Simulation summary

Formula  Case  Method  Total spin population on the Al atoms [electrons]  Total spin population on the C atoms [electrons]  Total spin population on the Mg atoms [electrons]  Total spin population on the O atoms [electrons]
corundum (Al₂O₃)  Mg_Al-C_Al associate, q = +2, S = 1, approximate C1 symmetry  PBEsol on HSE06 geometries  -0.01  0.00  0.00  2.01